Task: estimate the r2SCAN+rVV10 result for wurtzite AlN with Zn on 12.5% of the cation sites and Ti on 12.5% of the cation sites (stress-free, one quasi-random Al36Zn6Ti6N48 cell).
Answer: effective coordination number of Al 3.9, mean bond length of Al 1.890 Å, effective coordination number of Ti 3.9, mean bond length of Ti 1.922 Å, effective coordination number of Zn 3.9 and mean bond length of Zn 2.021 Å

Task: estimate the r2SCAN+rVV10 result for zinc blende AlN co-doped with 8.33% Zn and 8.33% Ti on the cation sites (unstressed, disorder represented by a single Al40Zn4Ti4N48 quasirandom cell).
Answer: effective coordination number of Al 4.0, mean bond length of Al 1.891 Å, effective coordination number of Ti 4.0, mean bond length of Ti 1.916 Å, effective coordination number of Zn 4.0 and mean bond length of Zn 2.022 Å

Task: estimate the r2SCAN+rVV10 result for wurtzite AlN with B on 25% of the cation sites (stress-free, one quasi-random Al36B12N48 cell).
Answer: effective coordination number of Al 4.0, mean bond length of Al 1.872 Å, effective coordination number of B 3.8, mean bond length of B 1.630 Å, effective coordination number of N 3.5 and mean bond length of N 1.771 Å

Q: What does r2SCAN+rVV10 give for aluminum-doped Hf0.5Zr0.5O2, antipolar orthorhombic phase (Pbca), 6.25% of cation sites doped, 1.56% of oxygen sites vacant as compensation (epitaxial constraint: polar phase (111), biaxial strain +3%, orientation of lowest energy for this phase, 1 SQS, Hf15Zr15Al2O63)?
A: The effective coordination number of Al is 4.7, the mean bond length of Al is 1.902 Å, the effective coordination number of Hf is 6.7, the mean bond length of Hf is 2.147 Å, the effective coordination number of Zr is 6.5 and the mean bond length of Zr is 2.156 Å.

Q: What does r2SCAN+rVV10 give for B3-type Al0.67Sc0.33N with Ga at 8.33% cation-site occupancy (unstressed, disorder represented by a single Al28Sc16Ga4N48 quasirandom cell)?
A: The effective coordination number of Al is 4.0, the mean bond length of Al is 1.910 Å, the effective coordination number of Sc is 4.0, the mean bond length of Sc is 2.073 Å, the effective coordination number of Ga is 4.0 and the mean bond length of Ga is 1.963 Å.

Task: estimate the r2SCAN+rVV10 result for HfO2:(Al,F) in the polar Pca2₁ phase, 12.5% cation-site Al and 6.25% anion-site F (unstressed, disorder represented by a single Hf28Al4O60F4 quasirandom cell) (remark: a more distorted form of the stress-free polar phase is lower).
Answer: effective coordination number of Al 5.5, mean bond length of Al 1.932 Å, effective coordination number of Hf 6.5, mean bond length of Hf 2.114 Å, effective coordination number of O 3.2 and mean bond length of O 2.086 Å

Q: What does r2SCAN+rVV10 give for wurtzite AlN with Sc on 33.3% of the cation sites ((0001) film at +3% biaxial strain, one quasi-random Al32Sc16N48 cell)?
A: The effective coordination number of Al is 4.0, the mean bond length of Al is 1.926 Å, the effective coordination number of Sc is 4.2, the mean bond length of Sc is 2.109 Å, the effective coordination number of N is 3.8 and the mean bond length of N is 1.969 Å.

Q: What does r2SCAN+rVV10 give for polar orthorhombic (Pca21) HfO2 with Al on 6.25% of the cation sites and compensating vacancies on 1.56% of the O sites (epitaxial constraint: polar phase (111), biaxial strain -2%, orientation of lowest energy for this phase, 1 SQS, Hf30Al2O63) (remark: the best-oriented polar phase is strongly distorted)?
A: The effective coordination number of Al is 4.4, the mean bond length of Al is 1.840 Å, the effective coordination number of Hf is 6.5, the mean bond length of Hf is 2.114 Å, the effective coordination number of O is 3.2 and the mean bond length of O is 2.094 Å.